CsHoCdTe3 (Cmcm) by HSE06 hybrid DFT (remark: 4f levels left out) → calculated least direct gap 2.30 eV
cubic CsPbCl3 (Pm-3m) by G0W0@r²SCAN (with r²SCAN's spin-orbit coupling added) → calculated least direct gap by G0W0 with spin-orbit coupling 2.46 eV, calculated excess of the least direct gap over the band gap by G0W0 with spin-orbit coupling 0.00 eV
Ti5Te4 (I4/m) by r²SCAN+rVV10 → formation energy -0.79 eV per atom
Co5Pd (P4/mmm), double counting: fixed, kelvin: 600 by PBEsol+DMFT at 600 K with a fixed double counting → magnetic ions' share of the states at the poorer edge of the gap by DMFT, taken as 0 if there is no gap or a wide band sets it 0.0 %, mean lasting moment of the Co atoms by DMFT 1.3 μB
Sn3S13 (Cm) by a learned potential, on a structure that the potential relaxed and DFT didn't → volume by a learned potential, on a structure that it relaxed and DFT didn't 23.87 Å³ per atom, formation energy by a learned potential, on a structure that it relaxed and DFT didn't -0.261 eV per atom, energy above rivals by a learned potential, on a structure that it relaxed and DFT didn't 32 meV per atom
Ni2VSe4 (C2/m) by r²SCAN+rVV10 → formation energy -0.56 eV per atom
CsRh2As2 (I4/mmm) by r2SCAN meta-GGA → volume 24.0 Å³ per atom
LaBe2H7 (P41212) by r²SCANh → calculated least direct gap 3.30 eV, density 3.40 g/cm³
RbLiZn3S4 (I-4m2) by HSEsol → calculated band gap 2.37 eV
Rb2SF6 (C2/m) by HSE06 hybrid DFT → calculated least direct gap 6.28 eV
MnVS2 (R-3m) by HSE06 hybrid DFT → calculated least direct gap 1.78 eV
Ba2ZrSi2O8 (P4bm) by r2SCAN meta-GGA → formation energy -3.33 eV per atom